Computed values

rev-vdW-DF2 run on reaction Ru(C2H5)Cp(CO)2* + O* → Ru(C2H5)Cp(CO)* + CO2* on Ru(0001) (remark: this method missed its lab check; the saddle is only one stage's, and another may be higher; DFT didn't follow the whole path) finished: activation barrier from the separately adsorbed reactants = 1.56 eV
RPBE//rev-vdW-DF2 run on BF* + H* → HF* + B* on Mo(321) (remark: only an estimate, as no saddle converged) finished: activation barrier from the separately adsorbed reactants = 1.73 eV
r2SCAN+rVV10//rev-vdW-DF2 run on reaction RhCp(CO)2* + O* → Rh(cyclo[CCHCHCHCH])(CO)2* + OH* on Rh(211) (remark: the same calculation in rev-vdW-DF2 missed its lab check; a bond is so stretched that an adsorbate may be little more than its pieces; the barrier may be far too high, as the path may not begin at the reactant's lowest pose; the slab's lower magnetic state isn't used) finished: activation barrier from the separately adsorbed reactants = 1.54 eV
r2SCAN+rVV10//rev-vdW-DF2 run on *CCH2CHC + *O → *CCHCHC + *OH on Ir(211) (remark: the same calculation in rev-vdW-DF2 missed its lab check) finished: activation barrier from the separately adsorbed reactants = 1.26 eV